| Crystal | Case | Theory | Remark | Reaction energy (each species adsorbed separately) [eV] |
|---|---|---|---|---|
| the reaction Rh(acac)(cod)* → Rh(CH3C(O)CHC(CH2)O)(cod)* + H* on Rh(111) | acac: acetylacetonate, cod: 1,5-cyclooctadiene | optB88-vdW//rev-vdW-DF2 | this method puts whole depositions too far uphill | -0.22 |